Computed values

DFT (r2SCAN) run on Zn3Rh4Mg2 (C2/m) finished: reflectivity for light of wavelength 450 nm = 50 %, reflectivity for light of wavelength 550 nm = 59 %, reflectivity for light of wavelength 633 nm = 64 %, reflectivity for light of wavelength 650 nm = 65 %
r2SCAN+rVV10 run on SnCdCuAgSe4 (I-4) finished: 5s-projected electron count per Sn site in the occupied bands = 1.3, normalized first moment of the occupied Sn 5s projected density of states about E_F = -8.48 eV, 5p-projected electron count per Sn site in the occupied bands = 2.0, 4p-projected electron count per Se site in the occupied bands = 4.8, normalized first moment of the occupied Se 4p projected density of states about E_F = -3.26 eV